orthorhombic AuNi5 (Cmmm) by HSE06 (remark: doubtful: the cell isn't fully relaxed) => calculated band gap 0.00 eV
tetragonal AgMgZn2 (I4/mmm) by r2SCAN => wavenumber of the lowest-lying optical phonon at the Brillouin zone centre (negative if imaginary) 113.9 1/cm, ρ_ab (phonon-limited, 300 K) 6.263 μΩ·cm, ρ_c (phonon-limited, 300 K) 11.19 μΩ·cm, λ_e-ph 0.351, mean free path l_e of conduction electrons at 300 K 15.70 nm
Ga2SnI6 (R3) by HSE06+D3 => volume 42.9 A^3/atom
BaZn2P2 (I4/mmm) by MACE-MPA-0 (machine-learned potential) => enthalpy of formation -0.66 eV/atom
tetragonal Al4ScV2 (I4/mmm) by r2SCAN => ρ_ab (phonon-limited, 300 K) 20.93 μΩ·cm, ρ_c (phonon-limited, 300 K) 20.77 μΩ·cm, λ_e-ph 0.224, mean free path l_e of conduction electrons at 300 K 8.832 nm
orthorhombic NbO4Ru (Cmmm) by PBEsol+DMFT => max. long-lived d moment (PM state) 0.862 μB, largest equal-time local magnetic moment of any d shell 1.395 μB
cubic IrRu7 (Fm-3m) by PBEsol => Poisson's ratio (Voigt–Reuss–Hill average) 0.239, aggregate compressional wave velocity V_P 6.813 km s⁻¹, polycrystalline shear wave velocity 3.990 km s⁻¹, θ_D^el 553.9 K
SiGe5O12 (P1) by r2SCAN+D3(BJ)-ATM (remark: doubtful: it includes the strain energy of another functional's geometry) => enthalpy of formation -1.98 eV/atom
orthorhombic BaIn2 (Imma), biaxially strained by -1.5% in the (001) plane by WC => volume 31.0 A^3/atom
rhombohedral LiNbO6Sc2 (R3) by PBEsol => C33 159.2 GPa, C44 55.59 GPa, Poisson's ratio (Voigt–Reuss–Hill average) 0.264, aggregate compressional wave velocity V_P 6.830 km s⁻¹, polycrystalline shear wave velocity 3.866 km s⁻¹, θ_D^el 568.9 K
FePt2Zn (P4/mmm) by r2SCAN => volume 14.0 A^3/atom
rhombohedral AgAuLaMg (R3m) by MS-PBEl => density of electronic states g(E) within roughly 0.2 eV on either side of the Fermi level 0.666 states/eV per atom, Fermi velocity averaged over the Fermi surface 5.109 10⁵ m/s
Zn4IrCu (I4/mmm) by PBEsol => compression modulus 121 GPa
orthorhombic AgCu2Pt (Cmmm) by OFR2 => volume 13.6 A^3/atom
monoclinic Br2Pb3S2 (C2/m) by PBEsol => hole conductivity effective mass (directional harmonic mean) 0.384 m_e, polycrystalline shear modulus in the Voigt-Reuss-Hill approximation 7.02 GPa, E_VRH 18.57 GPa, Poisson's ratio (Voigt–Reuss–Hill average) 0.322, aggregate compressional wave velocity V_P 2.062 km s⁻¹, polycrystalline shear wave velocity 1.057 km s⁻¹
NaLi2LaP2 (P-3m1) by LDA => θ_D^el 453.5 K